ScZrAu4 [P4/mmm], (110) surface | r2SCAN | WF: 4.36 eV
La5AsS4 [#139] | r2SCAN+rVV10 (remark: 100% if the elements aren't told apart) | area fraction of the dominant facet family in the Wulff shape: 67 %
Y3AgN [#74] | r2SCAN | bulk modulus: 91 GPa
rock-salt baria | HSEsol | calculated minimum direct energy gap: 3.08 eV | density: 6.21 g cm⁻³ | E_hull (compound itself excluded from the hull): -492 meV/atom; vs experiment: smallest direct gap = 3.98 eV (NaCl type, single crystal, 2 K, direct gap at X point), density = 5.992 g/cm³ (cubic, single crystal, 298 K)